First-principles data

monoclinic HfO₂, Ti–Si complex (Ti_Hf–Si_Hf), charge +1, spin 1/2, about C1 symmetry, nucleus: Hf with 7 O at 2.01 to 2.35 Å, 2.35 Å from the atom with the most spin; PBEsol on HSE06 geometries (remark: a lower, rearranged state exists; the isotropic part lacks core polarization); ¹⁷⁷Hf isotropic hyperfine parameter a_iso -15.2 MHz; dipolar ¹⁷⁷Hf hyperfine coupling constant T (A∥ = a_iso + 2T) -0.66 MHz